{"compound": "α-quartz SiO2(0001) with a geminal-silanol density of 9.7 nm⁻², plus 0.7 HF/nm²", "system": "recoil ejection of SiF(OH) from the surface, surface-normal impulse toward the vacuum on all of SiF(OH), linked to the slab by 2 Si–O bonds, its Si located 3.17 Å below the uppermost atom, 1.44 nm² cell at 0 K", "method": "r²SCAN molecular dynamics", "remark": "not checked against measurements; may be off, as the trajectory didn't conserve energy well; the threshold for a recoil of one of its atoms alone could be quite different", "threshold recoil energy for ejection of Si as SiFO(OH) [eV]": 18.0}